Calculated properties

Y-Pd-Cu-Al compound Y₂Pd₃CuAl₄ (No. 115) by r2SCAN meta-GGA => volume 18.2 Å³ per atom
monoclinic monocalcium gallate by r2SCAN meta-GGA => gap slope with pressure 32.8 meV/GPa, theoretical gap slope with log volume -2.71 eV, theoretical least direct gap slope with log volume -2.71 eV, hydrostatic bulk modulus 82.5 GPa
calcium platinum germanide (Ca₃Pt₂Ge₃) (No. 63) by r2SCAN meta-GGA => shear modulus 38.4 GPa, Young's modulus 98.5 GPa, Poisson ratio 0.28, density 7.18 g/cm³, hydrostatic bulk modulus 75.3 GPa, universal anisotropy index 0.07
CuMn₂(AsO₄)₂ (No. 2) by r2SCAN+U => mean Bader charge (Cu) 1.24 e, mean Bader charge (Mn) 1.59 e, mean Bader charge (As) 2.82 e, mean Bader charge (O) -1.26 e
holmium tungsten oxide (Ho₆WO₁₂) (No. 148) by r2SCAN meta-GGA => mean electron mass 7.40 electron masses
La3PdAl3Ge2 (P-62m) by r2SCAN meta-GGA => interband ε2 (0.5 eV) 22, interband ε2 (0.75 eV) 13, interband ε2 (1 eV) 27, interband ε2 (1.25 eV) 26, interband ε2 (1.5 eV) 26, interband ε2 (2 eV) 27
Nb₄P₂S₂₁ (No. 5) by r2SCAN+rVV10 => mean Bader charge (Nb) 1.71 e, mean Bader charge (P) 1.58 e, mean Bader charge (S) -0.48 e
Sr4Pt (Pm-3m) by r2SCAN meta-GGA => unscreened plasma energy of free electrons 2.93 eV, lowest plasmon 5.30 eV, plasmonic quality −ε1/ε2 at 633 nm 1.3, sunlight absorbed by an opaque piece 40 %, daylight through a 10 nm film 61 %, mean interband ε2 from 800 to 2500 nm 26